{"compound": "Al4AsP3", "space_group": "P-43m", "method": "GFN1-xTB (tight binding)", "volume [Å³ per atom]": 21.4}
{"compound": "MoSeTe", "space_group": "P6_3mc", "system": "free-standing 2D crystal, thickness of 3 layers", "method": "r²SCAN", "remark": "doubtful", "ionization potential [eV]": 3.59}